First-principles data

r2SCAN gives tetragonal Pd₅Au₄In (P4/mmm) an interband ε2 at 0.5 eV of 52, an interband ε2 at 0.75 eV of 38, an interband ε2 at 1 eV of 39, an interband ε2 at 1.25 eV of 36, an interband ε2 at 1.5 eV of 27 and an interband ε2 at 2 eV of 15.
HSE06 gives monoclinic ordered La₃PSe₁.₅S₀.₅ (C2/m) a computed band-gap energy of 0.00 eV.
r2SCAN predicts that monoclinic Li₅Mg₂Ag₅ (C2/m) has a free-carrier plasma energy without interband screening of 6.11 eV, a smallest principal value of unscreened ħω_p of 5.78 eV, a lowest plasmon frequency of 8.18 eV, a localised surface plasmon Q factor (−ε1/ε2) for 633 nm light of 3.2, a fraction of incident sunlight absorbed by an opaque specimen of 15 % and a visible light transmittance of a 10 nm film of 47 %.
r2SCAN gives Sr2Mg3Pd2 (C2/m) a mean Bader charge on strontium atoms of 1.25 e, a mean Bader charge on magnesium atoms of 1.02 e and a mean Bader charge on palladium atoms of -2.78 e.
r2SCAN gives monoclinic Sc₂Nb₃C₄ (C2/m) a shear modulus μ of 139 GPa, an elastic modulus (E) of 338 GPa, a transverse contraction ratio of 0.22, a crystal density of 5.94 g/cm3, a bulk modulus of elasticity of 199 GPa and a Ranganathan–Ostoja-Starzewski anisotropy index of 0.10.
r2SCAN predicts that MgPt3 (Cmmm) has a maximum ρλ over the transport axes of 8.66 ×10⁻¹⁶ Ω m².
r2SCAN+U gives trigonal Fe₃B₇O₁₃F boracite a shortest B–O distance of 1.37 Å, a shortest Fe–O distance of 2.09 Å and a shortest Fe–F distance of 2.13 Å.
r2SCAN gives orthorhombic ordered Zr₀.₅Ti₁.₅Co (Cmcm) a plasma energy ħω_p of 2.20 eV, an RMS Fermi velocity of 1.89 ×10⁵ m/s, a bulk resistivity × electron mean free path of 20.8 ×10⁻¹⁶ Ω m², a lowest free-carrier plasma energy of 2.13 eV, a largest principal value of ωp of 2.24 eV and a product of resistivity and electron mean free path along the most favourable axis of 19.6 ×10⁻¹⁶ Ω m².
r2SCAN+U+rVV10 gives monoclinic Fe₃Br₈ (C2/m) a mean Bader basin volume V_Bader of Fe of 12.1 Å³ and a mean Bader basin volume V_Bader of Br of 36.2 Å³.
r2SCAN+rVV10 predicts that triclinic C₁₆H₁₂NiO₁₂ (P1̄) has a mean Bader basin volume V_Bader of Ni of 8.9 Å³, a mean Bader basin volume V_Bader of H of 3.0 Å³, a mean Bader basin volume V_Bader of C of 8.4 Å³ and a mean Bader basin volume V_Bader of O of 15.4 Å³.
r2SCAN gives monoclinic Li₃CeSc₂Se₆ (C2/m) an electron effective mass of 0.73 m_e.
r2SCAN gives monoclinic La₇IrPt₄ (Cm) a Fermi-level DOS projected onto La 5d orbitals (per eV per La atom) of 0.78, a Fermi-level DOS projected onto La 4f orbitals (per eV per La atom) of 0.086, a Fermi-level DOS projected onto Ir 5d orbitals (per eV per Ir atom) of 0.098 and a Fermi-level DOS projected onto Pt 5d orbitals (per eV per Pt atom) of 0.071.